DFT results

Task: estimate the ωB97M-V/SMD//B3LYP-D4 result for low-k OSG Si-C scission by OH⁻(aq) with N(CH3)4⁺(aq) (cluster model Si(OSiH3)3-CH3) (with 3 extra water molecules treated explicitly, 1 mol L⁻¹ preassembled etchant, via an associative pathway) (remark: this method missed its lab check).
Answer: gas-phase electronic part of the Gibbs energy barrier at 25 °C 8.5 kJ/mol, continuum solvation part of the Gibbs energy barrier at 25 °C 50.0 kJ/mol, zero-point part of the Gibbs energy barrier at 25 °C 6.3 kJ/mol, thermal enthalpy part of the Gibbs energy barrier at 25 °C -1.7 kJ/mol and entropic (-TΔS) part of the Gibbs energy barrier at 25 °C 63.6 kJ/mol

Q: What does scalar-relativistic PBE0 give for the Be–Y pair (neutral atoms, isolated) (lowest potential curve found, separated-atom asymptote set to zero) (remark: not checked against measurements)?
A: The interaction energy (0.1 Å apart) is 10729.8 eV, the interaction energy (0.125 Å apart) is 7410.3 eV, the interaction energy (0.15 Å apart) is 5354.0 eV, the interaction energy (0.2 Å apart) is 3100.5 eV, the interaction energy (0.25 Å apart) is 2002.3 eV and the interaction energy (0.3 Å apart) is 1384.2 eV.

Task: estimate the RPBE//rev-vdW-DF2 result for CCN(a) → C2(a) + N(a) on NiSi(111)-Ni/Si.
Answer: activation barrier from the adsorbed reactant 1.66 eV

Task: estimate the r²SCAN result for an O atom (bonded to 2 Ga and 1 Zn; 3.71 Å from the defect) at interstitial H (charge -1; as H on metal; nearest metals In at 1.7 Å, In at 3.0 Å, Ga at 3.2 Å, In at 3.3 Å and Zn at 3.6 Å) in amorphous InGaZnO4 of low density (4.75 g/cm³) (remark: not checked against measurements; a learned potential made the glass; usually not the lowest form at this charge; without the cell's charged background, about 0.2 eV higher per unit of positive charge; with the core hole its sign may differ).
Answer: initial-state O 1s binding-energy shift (relative to its element's mean in the defect-free film) 0.21 eV and initial-state O 1s binding-energy shift (relative to the same atom without the defect) -0.05 eV

Q: What does r²SCAN+rVV10 with its own Born charges and ε∞ give for a rutile TiO2 supercell (8 formula units) with 1 Hf substituting for Ti ((110) film clamped to the lattice of IrO2, space group Imm2, the ideal rutile cell's axes a ≤ b, single domain at 0 K and fixed strain) (remark: this method missed its lab check; functionals give different space groups; for one orientation of the dopants; the cell is polar, so this may be a frozen ferroelectric's response; undoped rutile TiO2 comes out much too soft)?
A: The static permittivity along a is 347, the static permittivity along b is 347 and the static permittivity along c is 117.

Q: What does PBE0-D3(BJ) give for the gas-phase reaction Mo(NtBu)2H(StBu) → Mo(NtBu)2 + tBuSH (remark: not checked against measurements; the saddle lies below the separated products; the products need a change of spin)?
A: The activation enthalpy at 298 K (one step) is 196.6 kJ/mol and the activation entropy at 298 K and 1 bar (one step) is 18 J/(mol K).

Task: estimate the HSE06 on r²SCAN geometries result for an O atom (bonded to 4 In at 2.14 to 2.23 Å) in amorphous In2O3 (defect-free, quenched sample 4) (remark: such values missed their lab check; a learned potential made the glass).
Answer: quadrupole coupling C_Q of ¹⁷O -1.73 MHz

Q: What does HSE06 give for N_O in ferroelectric orthorhombic hafnium oxide (charge 0, spin 1/2, on the O site with 3 Hf at a mean 2.10 Å, about C1 symmetry, nucleus: Hf with 1 N at 2.10 Å and 6 O at 2.11 to 2.24 Å, 2.1 Å from the atom with the most spin) (remark: the electron may be partly the host's own; the isotropic part lacks core polarization)?
A: The isotropic ¹⁷⁷Hf hyperfine coupling a is -25.3 MHz and the axial ¹⁷⁷Hf hyperfine coupling b (A∥ = a + 2b) is 0.69 MHz.

Q: What does r²SCAN+rVV10//rev-vdW-DF2 give for SiH3Cl* dissociation to SiH3* + Cl* over Si-precovered, Si-terminated tetragonal MoSi2(112) (16.9 adatoms/nm²) (surface cell area 1.24 nm²) (remark: not checked against measurements; the surface itself rearranges; the layer rearranges into a lower form than its reference; the layer has a lower arrangement that the search missed)?
A: The reaction energy (each species adsorbed separately) is -1.51 eV.

Task: estimate the rev-vdW-DF2//r²SCAN+rVV10 result for Mo(CO)6 adsorbed on a full inhibitor layer of HCOOH (bound by HCOOH + OH* → CHO2* + H2O; 4.1 per nm²), less one molecule per cell, on amorphous SiO2 with 4.1 OH per 100 Å² of surface (1.45 nm² supercell) (remark: not checked against measurements; one patch of a glass that a learned potential made; the slab has a lower form).
Answer: molecular adsorption energy (negative if bound) -0.59 eV

Q: What does r²SCAN give for an O atom (bonded to 2 In and 1 Zn; 3.75 Å from the defect) at interstitial H (charge -1; as a hydroxyl; nearest metals Ga at 2.5 Å, In at 2.5 Å, Ga at 2.6 Å, Ga at 3.0 Å and Ga at 3.0 Å) in In-Ga-Zn oxide (amorphous, 2:3:1 metal atomic ratio) (remark: such values missed their lab check; a learned potential made the glass; it may ionize in a larger cell; metals trap two of the electrons, and in HSE06 such forms are almost never as stable as charge +1)?
A: The quadrupole coupling C_Q of ¹⁷O is 3.25 MHz and the field-gradient asymmetry η is 0.45.

Task: estimate the rev-vdW-DF2 result for an ordered monolayer of the phosphonic acid C18H39O3P (R-PO(OH)2 → RPO3H* + H*, R = octadecyl, H* on a surface anion) on bare wurtzite ZnO(10-10) (2-molecule cell, 3.98 molecules/nm²) (remark: a proton has passed between the heads, so the equation gives their average form).
Answer: number of gauche bonds in the tails 0 per cell, mean number of bonds to the surface 1.5 per molecule and mean bond length from the molecule's O to the surface's Zn 1.93 Å

Task: estimate the r²SCAN-D4//ωB97X-D3(BJ) result for the gas-phase DEA reaction NBr3 + e⁻ → NBr2 + Br⁻ (remark: not checked against measurements).
Answer: thermochemical threshold energy at 0 K -2.30 eV

Task: estimate the ωB97M-V//ωB97X-D3(BJ) result for gas-phase NH3⁺ formation via e⁻ + TaF5(NH3) → TaF5 + NH3⁺ + 2e⁻ (remark: not checked against measurements).
Answer: thermochemical threshold energy at 0 K 11.45 eV

Task: estimate the r²SCAN result for Pbcn-phase HfO2 with In substituting 12.5% of the cations, compensated by O vacancies at 3.12% of O sites (cell and ions relaxed to zero stress, single Hf28In4O62 SQS cell) (remark: not checked against measurements).
Answer: energy relative to the polar Pca21 phase 35.6 meV per formula unit

Task: estimate the PBEsol ΔSCF on r²SCAN+rVV10 geometries result for a surface N atom (bonded to 2 Si, and to C of the adsorbate; 0.3 Å below the adsorbate-free surface's top heavy atom; one of 2 alike) beside reacted acetylacetone (enol) (split into C5H7O2 (on N and Si) and H (on N)) on bare β-Si3N4(0001) (coverage 0.67 per nm²) (remark: its lab check passed, but had no case like this; the surface is metastable, as it has a lower form; other products may be lower).
Answer: core-level N 1s binding energy (from the vacuum level of the adsorbate-free surface, calibrated to one measured line) 403.10 eV and core-level N 1s binding-energy shift (relative to the substrate's own line) 0.29 eV

Q: What does rev-vdW-DF2 give for Ti(CH3CH(CH3)O) on the Si/Ti-terminated Ti5Si3(0001) surface (remark: this method missed its lab check; the program warned about an electronic state)?
A: The formation energy (against Ti(s), CH4(g), H2O(g) and H2(g)) is -0.23 eV.

Task: estimate the LDA result for Ruddlesden-Popper-type Ca2HfO4 (stress-free, space group Pbca, the ideal Ruddlesden-Popper cell's axes a ≤ b) (remark: the same calculation in PBEsol on the r2SCAN+rVV10 structure missed its lab check).
Answer: optical permittivity along a 4.10, optical permittivity along b 4.10 and optical permittivity along c 4.02

Q: What does HISS give for S on O's site in monoclinic ZrO2 (space group P21/c) (on the O site with 3 Zr neighbours at a mean 2.09 Å, net spin 0 μB at charge +4 and 1 μB at charge +3) (remark: it has rearranged away from the named sites; one charge is never the lowest (negative U); a lower electronic state was found; one vibration describes it poorly; such barriers missed their lab check, and real ones can be far lower)?
A: The classical capture barrier from the configuration-coordinate curves (electron capture at charge +4) is 1.23 eV and the Marcus capture barrier (electron capture at charge +4) is 0.04 eV.

Q: What does LAK + Boltzmann transport give for randomly deposited and annealed chlorine on BCC Mo(110) (surface density 3.6 atoms/nm²) (averaged over 2 configurations, surface cell area 112 Å²) (remark: the same calculation in r2SCAN missed its lab check)?
A: The diffuseness 1 - p of electron scattering (share of drift momentum lost, 0 if specular) is 0.524, the added resistivity times thickness per surface of a thick film (averaged over current directions) is 5.70 μΩ cm nm, the added resistivity times thickness per surface of a thick film (current along [001]) is 6.39 μΩ cm nm and the added resistivity times thickness per surface of a thick film (current along [1-10]) is 5.01 μΩ cm nm.

Q: What does HSE06 give for C on O's site next to F on O's site in HfZrO4 (space group Pc) (an ordered alloy, in its lowest form at each charge) (remark: not checked against measurements)?
A: The relaxation volume (charge -1, Fermi level at the valence band top) is 7.0 Å³, the relaxation volume (charge -1, Fermi level at the conduction band bottom) is 5.2 Å³, the slope of the formation energy with tensile biaxial strain in the (001) plane (charge -1, Fermi level at the valence band top) is -99 meV/% and the slope of the formation energy with tensile strain under uniaxial stress along [100] (charge -1, Fermi level at the valence band top) is 7 meV/%.

Task: estimate the HSE06-D3(BJ)//r²SCAN+rVV10 result for the reaction Hf(NEtMe)4 → Hf(NEtMe)3* + NEtMe* (dissociative adsorption) on unpassivated Si(100) p(2×2) surface with buckled dimers (1.18 nm² surface cell) (remark: r2SCAN+rVV10 missed its lab check on barriers; a higher saddle may lie on the way; a lower path may exist; crowded by its periodic images; other bonds change too; the saddle may be that of another motion).
Answer: reverse barrier 1.42 eV

Q: What does DD-PBE0 give for H_i in a-In-Ga-Zn-O (In:Ga:Zn = 10:1:1) (177-atom supercell, sample 5, EF at the CBM, referenced to ½H2) (remark: a learned potential made the glass; not checked against measurements)?
A: The formation energy at the most stable site (charge +1) is -1.48 eV and the formation energy at the most stable site (charge -1, counting only the hydride at -1) is 0.70 eV.

Task: estimate the r²SCAN result for an additional molybdenum atom in the amorphous Ta75Si25 matrix (largest interstitial voids as initial sites, relaxed, arithmetic mean over sites) (remark: a learned potential made the glass).
Answer: Bader charge of Mo (at the easiest hop's saddle) -0.50 e, Bader volume of Mo (at the easiest hop's saddle) 17.4 Å³, magnetic moment of Mo (at the easiest hop's saddle) 0.0 μB and distance from Mo to its nearest atom (at the easiest hop's saddle) 2.45 Å

Q: What does PBEsol + Landauer transport give for Si substituting for Cu at the (112)[1-10] symmetric tilt grain boundary in θ-CuAl2 (1.21 solute atoms per nm²) (remark: the same calculation in r2SCAN missed its lab check on pure metals' clean boundaries; may include another fault beside the boundary; a lower structure may exist; the solute hardly binds there; the solute's site lies off the boundary plane; may not be converged)?
A: The specific resistance added to the clean boundary's is 0.061 fΩ m², the specific resistance is 0.577 fΩ m², the mean electron reflection probability is 37.2 % and the Landauer conductance per area is 0.6455 ×10¹⁵ S/m².

Task: estimate the ωB97X-D3(BJ) result for gaseous TeO2F2⁻ (doublet, anion of: difluorodioxotellurium).
Answer: Hirshfeld charge on the Te atom 0.62 e, Hirshfeld charge on each O atom -0.47 e, Hirshfeld charge on each F atom -0.34 e, Hirshfeld spin population on the Te atom 0.34, Hirshfeld spin population on each O atom 0.21 and Hirshfeld spin population on each F atom 0.11

Q: What does GGA-PBEsol give for NaSn5 (space group P-42_1m) (after r2SCAN structural relaxation)?
A: The product ρλ of resistivity and mean free path (constant mean free path, along a) is 20.2 ×10⁻¹⁶ Ω m², the product ρλ of resistivity and mean free path (constant mean free path, along c) is 175 ×10⁻¹⁶ Ω m² and the product ρλ of resistivity and mean free path (constant mean free path, from the conductivity's mean over directions) is 28.7 ×10⁻¹⁶ Ω m².

Q: What does r²SCAN+rVV10 give for defective WZ AlN ([V_cation] = 4.17% of cation sites, [V_N] = 4.17% of N sites, mutually compensating) (Al46N46 supercell, zero stress)?
A: The static permittivity perpendicular to c (at fixed strain) is 7.61 and the static permittivity along c (at fixed strain) is 10.00.

Q: What does HSE06 on r²SCAN+rVV10 geometries give for a parallel bilayer of HfS2 on H-MoTe2 in AbA BcA stacking (sites lettered from the bottom, anions in capitals, strained to a common lattice) (remark: not checked against measurements)?
A: The calculated band gap is 0.3 eV.

Task: estimate the r²SCAN+rVV10 result for one Ar atom in borosilicate glass with four B to 15 Si (modelled as Si30B8O72) (at one cell's lowest site, centred 3.39 Å from the nearest atom of the undisturbed glass, closest contact Ar to O 3.41 Å, at rest) (remark: the glass is a bond-switching model).
Answer: Bader charge of Ar 0.00 e, largest displacement of an atom of the glass 0.02 Å and strain energy of the glass 0.00 eV

Q: What does GGA-PBEsol give for a (111) SrO/BaO superlattice in the rock-salt structure ((m, n) = (1, 1) cation planes, relaxed to stress σ = 0, SG R-3m, pc axes a ≤ b ≤ c, single domain, T = 0 K, const. strain) (remark: not checked against measurements)?
A: The lowest principal static permittivity is 34.7, the middle principal static permittivity is 36.8 and the highest principal static permittivity is 36.8.

Task: estimate the ωB97X-D3(BJ) result for gaseous TiOI2⁻ (doublet, anion of: diiodooxotitanium).
Answer: Hirshfeld charge on the Ti atom 0.24 e, Hirshfeld charge on the O atom -0.50 e, Hirshfeld charge on each I atom -0.37 e, Hirshfeld spin population on the Ti atom 1.00, Hirshfeld spin population on the O atom -0.04 and Hirshfeld spin population on each I atom 0.02